DFT results

optB86b-vdW predicts that a bilayer of SnSSe (Se-Sn-S from the bottom) on SnSe2 in AbC BaC stacking (sites lettered from the bottom, anions in capitals, strained to a common lattice) (remark: not checked against measurements; sensitive to the choice of valence shells) has a relative stacking energy (AbC AcB set to zero) of 7.09 meV per unit cell and an interlayer spacing d (between the facing atomic planes) of 2.970 angstrom.

r2SCAN+rVV10 predicts that a bilayer of ZrSSe (Se-Zr-S from the bottom) on PtSe2 with its upper layer shifted 5/6 of the cell's long diagonal from AbC CbA stacking (sites lettered from the bottom, anions in capitals, strained to a common lattice, AbC AcB is at 1/3) (remark: not checked against measurements) has a relative stacking energy (AbC AcB set to zero) of 40.57 meV per unit cell, an interlayer spacing d (between the facing atomic planes) of 3.469 angstrom and a ΔV (top vacuum − bottom vacuum) of -51.4 mV.